{"formula": "β-Si₃N₄", "sg": "P6₃/m", "case": "O_N center (site 1 of 2), 1-in-24 replacement", "xc": "MACE-MPA-0 (machine-learned potential)", "substitution energy E_sub [eV]": -2.11}